{"formula": "Mo(110), with half a layer of O in threefold hollows (2×1)", "case": "surface Mo atom (bonded to O and 10 Mo, and to Cl of the adsorbate; 1.1 Å below the adsorbate-free surface's top heavy atom) beside intact adsorbed SiMe3Cl, coverage 0.89 per nm²", "xc": "r2SCAN on r2SCAN+rVV10 geometries", "remark": "at best metastable, as a reacted form is lower", "Bader charge of Mo (ground state) [e]": 0.44, "Bader charge of Mo (with the core hole, counting its charge) [e]": 0.01}